Calculated properties

Y₂O₃ bulk phase in Ia-3, etch reaction 1/2 Y2O3(s) + 3 HCl(g) + CH3CN(g) → YCl3(CH3CN)(g) + 1.5 H2O(g) by HSE06-D3(BJ)//r²SCAN+rVV10 (remark: only r2SCAN+rVV10 has a lab check's verdict) => total reaction energy per atom removed -0.12 eV
LaCl3(10-10), reaction La* + 3 Cl* + en(g) → La vacancy + LaCl3(en)(g) (en = ethylenediamine) at a top La atom (originally bonded to 8 Cl), 1.96 nm² cell by ωB97M-V//r²SCAN+rVV10 (remark: not checked against measurements) => total reaction energy per atom removed 3.25 eV
ScF₃(100) surface at a six-coordinate site, reaction Sc* + 3 F* + 2 HBr(g) → Sc vacancy + ScFBr2(g) + 2 HF(g) at a top Sc atom (originally bonded to 6 F), 1.62 nm² supercell by RPBE//r²SCAN+rVV10 (remark: r2SCAN+rVV10 missed its lab check on which materials etch; includes a rearrangement of the surface; the vacancy's form may be peculiar to r2SCAN+rVV10) => total reaction energy per atom removed 4.46 eV
SrF₂ bulk phase in Fm-3m, etch reaction SrF2(s) + CH3COOH(g) → SrF(CH3COO)(g) + HF(g) by RPBE//r²SCAN+rVV10 (remark: only r2SCAN+rVV10 has a lab check's verdict) => total reaction energy per atom removed 3.05 eV
adsorbate-free anatase TiO₂(101), reaction Ti* + 4 Htfac(g) → Ti vacancy holding 4 H + Ti(tfac)4(g) (tfac = trifluoroacetylacetonate) at a top Ti atom (originally bonded to 5 O), 1.55 nm² supercell by HSE06-D3(BJ)//r²SCAN+rVV10 (remark: r2SCAN+rVV10 missed its lab check on which materials etch) => total reaction energy per atom removed -0.42 eV
NiF2(110), reaction Ni* + 2 F* + 2 NH3(g) → Ni vacancy + NiF2(NH3)2(g) at a top Ni atom (originally bonded to 5 F), 1.20 nm² cell by rev-vdW-DF2//r²SCAN+rVV10 (remark: not checked against measurements; a structure isn't fully relaxed; another spin state is close in energy; its electronic state is in doubt) => total reaction energy per atom removed 1.50 eV
ZrF₄ bulk phase in C2/c, etch reaction ZrF4(s) + 3 H2O(g) → ZrF(OH)3(g) + 3 HF(g) by RPBE//r²SCAN+rVV10 (remark: only r2SCAN+rVV10 has a lab check's verdict) => total reaction energy per atom removed 2.18 eV
clean Cr₂O₃(01-12) surface, reaction Cr* + 3 CH3COOH(g) → Cr vacancy holding 3 H + Cr(CH3COO)3(g) at a top Cr atom (originally bonded to 5 O), 1.32 nm² supercell by r²SCAN+rVV10 (remark: this method missed its lab check on which materials etch; the last uptake includes an O atom's return to its site) => total reaction energy per atom removed -1.41 eV
fivefold-coordinated site on FeF₃(01-12), reaction Fe* + 3 F* + 3 Hhfac(g) → Fe vacancy + Fe(hfac)3(g) + 3 HF(g) at a top Fe atom (originally bonded to 5 F), 1.33 nm² supercell by RPBE//r²SCAN+rVV10 (remark: r2SCAN+rVV10 missed its lab check on which materials etch; another spin state is close in energy) => total reaction energy per atom removed 2.11 eV
β-PbF₂ (111) surface, reaction Pb* + 2 F* + 2 Sn(acac)2(g) → Pb vacancy + Pb(acac)2(g) + 2 SnF(acac)(g) at a top Pb atom (originally bonded to 7 F), 1.35 nm² supercell by HSE06-D3(BJ)//r²SCAN+rVV10 (remark: r2SCAN+rVV10 missed its lab check on which materials etch; may include a rearrangement of the surface; the vacancy's form may be peculiar to r2SCAN+rVV10) => total reaction energy per atom removed 2.40 eV
HfF4(-111), reaction Hf* + 4 F* + 2 Ga(NMe2)3(g) → Hf vacancy + HfF2(NMe2)2(g) + 2 GaF(NMe2)2(g) at a top Hf atom (originally bonded to 6 F), 1.78 nm² cell by r²SCAN+rVV10 (remark: this method missed its lab check on which materials etch) => total reaction energy per atom removed 3.75 eV
GaF₃(01-12) with a single GaF₃ unit added, reaction Ga* + 3 F* + 2 Zn(C2H5)2(g) → GaF(C2H5)2(g) + 2 ZnF(C2H5)(g) at the added Ga atom (originally bonded to 6 F), 2.01 nm² supercell by rev-vdW-DF2//r²SCAN+rVV10 (remark: r2SCAN+rVV10 missed its lab check on which materials etch) => total reaction energy per atom removed 1.21 eV
CdF₂ bulk phase in Fm-3m, etch reaction CdF2(s) + 2 HI(g) → CdI2(g) + 2 HF(g) by r²SCAN+rVV10 => total reaction energy per atom removed 0.80 eV
bulk Al2O3 in R-3c, etch reaction 1/2 Al2O3(s) + 3 HCl(g) + 2 THF(g) → AlCl3(THF)2(g) + 1.5 H2O(g) by rev-vdW-DF2//r²SCAN+rVV10 (remark: only r2SCAN+rVV10 has a lab check's verdict) => total reaction energy per atom removed -0.74 eV
SnF₄ bulk phase in I4/mmm, etch reaction SnF4(s) + en(g) → SnF4(en)(g) (en = ethylenediamine) by ωB97M-V//r²SCAN+rVV10 (remark: only r2SCAN+rVV10 has a lab check's verdict) => total reaction energy per atom removed -0.40 eV
LaF3(0001), reaction La* + 3 F* + 2 H2O(g) → La vacancy + LaF(OH)2(g) + 2 HF(g) at a top La atom (originally bonded to 9 F), 1.33 nm² cell by rev-vdW-DF2//r²SCAN+rVV10 (remark: r2SCAN+rVV10 missed its lab check on which materials etch) => total reaction energy per atom removed 6.71 eV